According to DFT (r2SCAN), tetragonal P3Cl14Br (space group I4/m, tetragonal) has a mean electron mass of 0.83 electron masses.

According to r2SCAN+rVV10, β-SnSe (under uniaxial strain of -1% in the [001] direction) (remark: doubtful: the gap is so narrow that the bands may be inverted) has a mean electron mass of 0.19 electron masses.

According to DFT (r2SCAN), Al4As3Sb (space group R3m) (+2% uniaxial strain along [0001]) has a mean electron mass of 0.32 electron masses.

At the MS-PBEl level, cubic Be3HgS4 (space group P-43m, cubic) shows a mean electron mass of 0.22 electron masses.

According to DFT (r2SCAN), PbMg2ZnTe4 (space group Pmm2) has a mean electron mass of 0.52 electron masses.

At the DFT (PBEsol) level, Mg2Hg2ZnTe5 (space group I-4m2) (+2% biaxial strain in the (001) plane, other dimensions held) shows a mean electron mass of 0.05 electron masses.

According to r2SCAN+rVV10, monoclinic C4H5ClN2O4 (space group P21/c, monoclinic) (pressurized to 6 GPa) has a mean electron mass of 2.16 electron masses.

According to HSE06+D3, COSe (space group R3m) (+4.5% biaxial strain in the (10-10) plane, other dimensions held) has a mean electron mass of 1.48 electron masses.

According to DFT (PBEsol), trigonal TlMgSbBr6 (space group P312, trigonal) (pressurized to 0.5 GPa) has a mean electron mass of 0.98 electron masses.

At the rev-vdW-DF2 level, PbGe2Br6 (space group C2/m) shows a mean electron mass of 0.39 electron masses.

At the DFT (r2SCAN) level, monoclinic LuCoGaO4 (space group Cm, monoclinic) shows a mean electron mass of 0.40 electron masses.

According to DFT (r2SCAN), orthorhombic PbGa2Te4 (space group Cccm, orthorhombic) has a mean electron mass of 0.28 electron masses.